DFT results

## InSb-I, C interstitial (C$_{i}$)
r²SCAN+rVV10 results
remark: the spin is unsure; a lower state may be missing
unpaired-spin count for q = 0: 0.0

## a free-standing (0001) film of 7 cation layers cut from wurtzite (P63mc) ZnO, 2×2 cell, with 2 × (OH⁻ added on the positive face and H⁺ added on the negative face), doped with 1 Be for Zn per 36 Å² cell, dopants in the middle layers
r²SCAN on r²SCAN+rVV10 geometries results
remark: not checked against measurements; sensitive to the arrangement of H; its sign can depend on which middle layer the dopants took
change in E$_{vac}$(positive polar face) − E$_{vac}$(negative polar face) due to doping: 0.20 eV

## diamond cubic Si, substitutional Au next to a Cr interstitial (Au$_{Si}$–Cr$_{i}$), charge -1, spin 2, about Cs symmetry, nucleus: Au with 4 Si at 2.32 to 2.48 Å and 1 Cr at 2.59 Å, part of the defect, 2.59 Å from the atom with the most spin
r²SCAN on HSE06 geometries results
remark: sensitive to the k-mesh
atomic spin population (Voronoi partitioning): -0.100 electrons

## aqueous cleavage of the Si-H bond of Si-H at a corner of a ten-atom cage cut from silicon and capped with H, as on a (111) face (a cluster model of silicon) by OH⁻ with N(CH3)4⁺, explicit solvation by 3 extra waters, 1 molar etchant in preassociated form, associative channel
r²SCAN-D4/SMD//B3LYP-D4 results
remark: this method missed its lab check; the change with temperature is unreliable
common logarithm of the transition-state theory (TST) rate per bond per second with 1 molar pre-associated etchant at 80 °C: 0.9

## rock salt AlN with Ga on 16.7% of the cation sites and Y on 16.7% of the cation sites, stress-free, one quasi-random Al32Ga8Y8N48 cell
GGA-PBEsol results
remark: the same calculation in r2SCAN+rVV10 missed its lab check
energy relative to the wurtzite phase: 305.6 meV per formula unit

## amorphous Ga-Zn oxide (Ga:Zn = 5:1), O atom (of a hydroxyl; neighbours Ga at 2.08 Å (which has 5 O), Ga at 2.10 Å (5 O), Ga at 2.14 Å (5 O); H at 0.970 Å; 0.97 Å from the defect) at interstitial H (charge +1; as a hydroxyl; nearest metals Ga at 2.5 Å, Ga at 2.5 Å, Zn at 2.5 Å, Zn at 2.5 Å and Ga at 2.6 Å), 1 eV broadening, energy scale calibrated to ZnO's measured peak
LAK with a full core hole on r²SCAN geometries results
remark: such values missed their lab check; a learned potential made the glass; includes a lasting rearrangement of the glass
oxygen K-edge photoabsorption onset (defined by σ reaching 0.25 Mb): 534.19 eV
centre of gravity of the oxygen K-edge X-ray absorption spectrum over 528–548 eV: 539.67 eV
energy position of peak 1 of 2 in the O K-edge X-ray absorption near-edge structure: 535.9 eV
energy of the 2nd of 2 peaks in the O K-edge XANES: 544.5 eV

## 4% biaxially tensile-strained free-standing ML 2H-WS$_2$ containing one F_S defect
dielectric-dependent range-separated hybrid r²SCAN results
remark: such values missed their lab check
transition level ε(+1/0) measured from the VBM: 0.79 eV
transition level ε(+1/0) measured down from the CBM: 1.12 eV
defect level ε(+1/0) with respect to the vacuum level: -5.38 eV

## surface reaction Ru(acac)2(CO)$_2$* -> Ru(acac)(CO)$_2$* + acac* on the (10$\bar{1}$5) surface of Ru precovered with 5.9 Al per nm², 1.69 nm² cell, acac: acetylacetonate
harmonic transition-state theory on r²SCAN+rVV10//rev-vdW-DF2 results
remark: the same calculation in rev-vdW-DF2 missed its lab check on clean surfaces' barriers; the barrier may be too high, as the path starts above the reactants' lowest state; an earlier saddle may be higher; may be too fast, as any rise to the separated fragments isn't counted
lg(k$_{fwd}$/s⁻¹) at 200 °C: 6.1
lg(k$_{fwd}$/s⁻¹) at 300 °C: 7.2
lg(k$_{fwd}$/s⁻¹) at 400 °C: 8.0
log10 of the reaction probability per gas-surface collision at 300 °C: 0.0